| formula | symmetry | theory | result |
|---|---|---|---|
| Ag$_{3}$InY$_{4}$ | #166 | r²SCAN | volume-normalised absorption cross-section of a small spherical particle in water over 400–700 nm 22 μm²/μm³; volume-normalised absorption cross-section of a small spherical particle in water over 700–1350 nm 9.5 μm²/μm³ |
| apatite-type As$_{3}$FO$_{12}$Sr$_{5}$ | - | r²SCAN | modulus of rigidity 35.7 GPa; Young's modulus 92.7 GPa; Poisson's ratio (μ) 0.30; crystal density 4.51 g/cm3; incompressibility K 75.4 GPa; universal anisotropic index 0.11 |
| CaLa$_{2}$Zn$_{2}$ | #63 | r²SCAN | average volume per atom 28.1 Å^3/atom |
| Cl$_{3}$CsSr | #127 | r²SCAN+rVV10 | E$_{hull}$ 21 meV/atom; cohesive energy per atom 4.02 eV/atom; crystal density 3.14 g/cm3 |
| CCr$_{2}$ | #166 | r²SCAN | net magnetic moment μ 0.00 μ_B/atom |
| orthorhombic AlCsH$_{4}$ | - | r²SCAN | mean Bader charge on cesium atoms 0.85 e; mean Bader charge on aluminum atoms 2.27 e; mean Bader charge on hydrogen atoms -0.78 e |
| HoIrGe | Pnma | r²SCAN | bulk modulus 150 GPa |
| CuO$_{2}$Pt | #53 | r²SCAN shifted to the HSE06 gap | calculated absorption onset energy minus bandgap 0.37 eV; direct absorption edge (α = 10 μm⁻¹) 2.87 eV; α at 589 nm (direct transitions only) 0.00 per μm; ideal PCE at 0.5 μm absorber thickness (direct transitions only) 5.5 % |
| La3FeAl3Ge2 | P-62m | r²SCAN | N_5d(E$_{F}$) of La in states/(eV·La atom) 0.22; N_4f(E$_{F}$) of La in states/(eV·La atom) 0.018; N_3d(E$_{F}$) of Fe in states/(eV·Fe atom) 0.62; N_3p(E$_{F}$) of Al in states/(eV·Al atom) 0.041; N_4s(E$_{F}$) of Ge in states/(eV·Ge atom) 0.001; N_4p(E$_{F}$) of Ge in states/(eV·Ge atom) 0.024 |
| CdCs$_{2}$LiSb$_{2}$ | #72 | r²SCAN+rVV10 | Li quadrupolar coupling magnitude 0.066 MHz; max. NQR freq. (Li) 0.036 MHz; electric field gradient (EFG) V$_{zz}$ at cadmium nuclei -2.28 ×10²¹ V/m²; η$_{Q}$(Cd) 0.17; electric field gradient (EFG) V$_{zz}$ at antimony nuclei -8.03 ×10²¹ V/m²; η$_{Q}$(Sb) 0.51 |
| LaRh$_{3}$Zn$_{2}$ | #191 | r²SCAN | intraband plasma frequency 4.28 eV; √⟨v_F²⟩ 5.03 ×10⁵ m/s; bulk resistivity × electron mean free path 14.6 ×10⁻¹⁶ Ω m²; ħω_p,min 3.46 eV; largest principal plasma frequency 5.57 eV; resistivity × MFP along the best axis 9.43 ×10⁻¹⁶ Ω m² |
| La$_{5}$OSn$_{3}$ | #140 | r²SCAN | electric field gradient (EFG) V$_{zz}$ at oxygen nuclei -0.23 ×10²¹ V/m²; η$_{Q}$(O) 0.00; O quadrupolar coupling magnitude 0.140 MHz; max. NQR freq. (O) 0.042 MHz |
| Cu$_{2}$LiO$_{3}$ | #59 | r²SCAN | N_3d(E$_{F}$) of Cu in states/(eV·Cu atom) 0.42; N_2p(E$_{F}$) of O in states/(eV·O atom) 0.25 |
| F$_{6}$PtSr | #148 | r²SCAN | shortest Pt–F bond length 1.94 angstrom; shortest Sr–F bond length 2.44 angstrom |
| CHf$_{2}$Sc$_{2}$Sn$_{2}$ | #139 | r²SCAN | scandium 3d occupation number per atom 1.7; barycentre of the filled part of the Sc 3d band referenced to the Fermi energy -2.03 eV; hafnium 5d occupation number per atom 3.0; barycentre of the filled part of the Hf 5d band referenced to the Fermi energy -2.96 eV; tin 5s occupation number per atom 1.4; barycentre of the filled part of the Sn 5s band referenced to the Fermi energy -7.88 eV |
| CoCu$_{2}$S$_{4}$Si | #31 | r²SCAN | density-of-states mass of conduction electrons 9.0 m₀; effective conduction band density of states (300 K) 6.7e+20 cm^-3; CB1–CB2 separation within the CBM spin channel 0.00 eV; hole effective mass 1.3 m₀; hole density-of-states effective mass 2.1 m₀; effective DOS N$_{v}$ (T = 300 K) 7.4e+19 cm^-3 |